Simulation summary

rev-vdW-DF2 + harmonic transition-state theory run on H out-diffusion at the Mo(100) surface, without tunnelling corrections, from the most favourable site 2.15–4.3 Å deep to the most favourable one in the first 2.15 Å below the surface, 1.3 H atoms/nm² (remark: this method missed its lab check) finished: log₁₀(k/s⁻¹) at 200 °C = 9.4, log₁₀(k/s⁻¹) at 300 °C = 10.1, log₁₀(k/s⁻¹) at 400 °C = 10.6
r2SCAN+rVV10 + harmonic transition-state theory on rescaled rev-vdW-DF2 geometries and vibrations run on outward diffusion of B at the Si-terminated PtSi(011) surface, axes b < a < c, 1.3 B atoms/nm², from its most stable site up to 2.37 Å deep to that on the surface (remark: not checked against measurements; a host atom moved far off its site; a lower route may have been missed; the saddle leads to a state with a displaced host atom) finished: log₁₀(k/s⁻¹) at 200 °C = 5.2, log₁₀(k/s⁻¹) at 300 °C = 6.6, log₁₀(k/s⁻¹) at 400 °C = 7.6
BEEF-vdW + harmonic transition-state theory on rescaled rev-vdW-DF2 geometries and vibrations run on outward diffusion of O at the ferromagnetic Co(0001) surface, the most weakly bound atom of an adsorbed layer of 4.2 O atoms/nm² (2 per cell), with the others left on the surface, from its most stable site 2.15 to 4.3 Å deep to that up to 2.15 Å deep (remark: not checked against measurements; a lower route may have been missed) finished: log₁₀(k/s⁻¹) at 200 °C = -1.7, log₁₀(k/s⁻¹) at 300 °C = 0.8, log₁₀(k/s⁻¹) at 400 °C = 2.6
rev-vdW-DF2 + harmonic transition-state theory run on inward diffusion of S at γ-TiAl(110) terminated by Al, indices of the four-atom cell, 1.5 S atoms/nm², from its most stable site on the surface to that up to 2.15 Å deep (remark: not checked against measurements; the saddle leads to a state with a displaced host atom) finished: log₁₀(k/s⁻¹) at 200 °C = -19.3, log₁₀(k/s⁻¹) at 300 °C = -13.8, log₁₀(k/s⁻¹) at 400 °C = -9.9